Task: estimate the r2SCAN result for tetragonal LuCo2BGe (No. 107).
Answer: ΔEf -0.5 eV/atom

Q: What does PBEsol give for tetragonal Cs3AgAuCl2Br3 (No. 107)?
A: The ΔEf is -1.2 eV/atom.

Task: estimate the r2SCAN result for FeAu3 (I4/mmm).
Answer: ΔEf 0.1 eV/atom

Q: What does r2SCAN give for tetragonal Mg2In (No. 139)?
A: The ΔEf is -0.1 eV/atom.

Task: estimate the PBEsol result for hexagonal CsRbLa2O4 (No. 187).
Answer: ΔEf -2.6 eV/atom

Q: What does PBEsol give for triclinic MgTlAlSeTe3 (No. 1)?
A: The ΔEf is -0.5 eV/atom.

Task: estimate the MACE-MPA-0 (machine-learned potential) result for tetragonal Ag2ScBSe4 (No. 82).
Answer: ΔEf -0.5 eV/atom

Task: estimate the MACE-MPA-0 (machine-learned potential) result for tetragonal NbAu (No. 129).
Answer: ΔEf -0.1 eV/atom

Task: estimate the LDA result for orthorhombic Y2Mn3FeAl4C2 (No. 69) (remark: doubtful: it includes the strain energy of another functional's geometry).
Answer: ΔEf -0.4 eV/atom

Task: estimate the r2SCAN result for Be2Zn3CdSe2Te4 (C2).
Answer: ΔEf -0.6 eV/atom

Task: estimate the PET-MAD-S 1.6 (machine-learned potential) result for orthorhombic Mg2ZnGa5 (No. 65).
Answer: ΔEf 0.0 eV/atom

Task: estimate the PBEsol result for hexagonal RbAgSc2S4 (No. 187).
Answer: ΔEf -1.5 eV/atom

Q: What does LDA give for rhombohedral CdZn3Se3Te (No. 160)?
A: The ΔEf is -0.6 eV/atom.

Q: What does PET-OMAD-S (machine-learned potential) give for cubic V3Ru (No. 223)?
A: The ΔEf is -0.3 eV/atom.

Task: estimate the PBEsol result for hexagonal PtAg5 (No. 187).
Answer: ΔEf 0.0 eV/atom

Q: What does LDA give for Hf2CuSn (P4/mmm)?
A: The ΔEf is -0.2 eV/atom.

Task: estimate the MACE-MPA-0 (machine-learned potential) result for monoclinic BaMgPtO3 (No. 12).
Answer: ΔEf -1.8 eV/atom

Task: estimate the RPA@r²SCAN result for Ti5Pb (Cmmm) (remark: doubtful: it includes the strain energy of another functional's geometry).
Answer: ΔEf -0.1 eV/atom

Task: estimate the r2SCAN result for orthorhombic ordered Cd0.8Hg0.2Te (No. 44).
Answer: ΔEf -0.5 eV/atom

Task: estimate the optB88-vdW result for rhombohedral Au2SiSb (No. 166) (remark: doubtful: it includes the strain energy of another functional's geometry).
Answer: ΔEf 0.1 eV/atom

Q: What does r2SCAN give for rhombohedral In2GaAlSb4 (No. 160)?
A: The ΔEf is -0.2 eV/atom.

Q: What does r2SCAN give for tetragonal NbCu2Ag (No. 123)?
A: The ΔEf is 0.1 eV/atom.

Task: estimate the HSE06 result for MgYZnGa (F-43m).
Answer: ΔEf -0.4 eV/atom

Q: What does r²SCAN+D3(BJ)-ATM give for Hf2SiGe3N8 (C2/m)?
A: The ΔEf is -0.7 eV/atom.